LDA predicts that Mo1 Zn4 Zr1 (F-43m) has a density of states within about 0.4 eV of the Fermi level of 0.685 states/eV per atom. HSE predicts that I1 Mg2 Pb4 Se5 (P2/m) (closely spaced dopants) has a computed widest gap near the Fermi level of 0.288 eV and a computed gap between filled and empty levels of 0.000 eV. PET-OMat-S (machine-learned potential) gives the (11-20) surface of TaNb2WC4 (R3m) (7.8 Å film) a surface energy of 2.52 J/m². r²SCAN gives Se substituting for S in Ag2ZnSnS4 (I-42m) (1 in 16) a computed widest gap near the Fermi level of 0.601 eV and a computed gap between filled and empty levels of 0.601 eV.